DFT results

Compound & Symmetry & Method & Maximum local magnetic moment [μB] & Magnetisation μ$_{0M}$ [T] & Energy of the lowest non-ferromagnetic order relative to the ferromagnetic state [meV per magnetic atom] \\
\hline
ReBaO$_{3}$ & Pm$\bar{3}$m & r²SCAN & 1.21 & 0.00 & -418 \\
Mn2CrVO8 & Immm & r2SCAN+U & 2.54 & 0.00 & -19.9 \\
EuCe$_{2}$O$_{4}$ & Fd$\bar{3}$m & r²SCAN & 6.63 & 0.81 & 5 \\
Sr2InIrO6 & P21/c & r²SCAN & 0.83 & 0.00 & -8 \\